According to TASK, missing O atom with 2 F atoms added, near the boundary of amorphous HfO₂ on amorphous Al₂O₃ (0.1 Å deep in a-Al₂O₃, measured from interface 1) (remark: one site in one model; shallow levels aren't counted; includes a wider rearrangement of the stack; its depth differs with its charge) has a stable charge with the Fermi level at the VBM of amorphous HfO2 of 2 e and a stable charge with the Fermi level at the CBM of amorphous HfO2 of 0.00 e.
According to TASK, V_O + F near the interface of a-HfO₂ on a-SiO₂ (2.7 Å deep in a-HfO₂, measured from interface 1) (remark: one site in one model; shallow levels aren't counted; includes a wider rearrangement of the stack) has a stable charge with the Fermi level at the VBM of amorphous HfO2 of 1 e and a stable charge with the Fermi level at the CBM of amorphous HfO2 of -1 e.